First-principles data

Li2Cr2O7 in C2/c
functional: r²SCAN
heat of formation: -1.98 eV atom⁻¹

AlBeGeN$_3$ in #113
functional: HSEsol
heat of formation: -1.01 eV atom⁻¹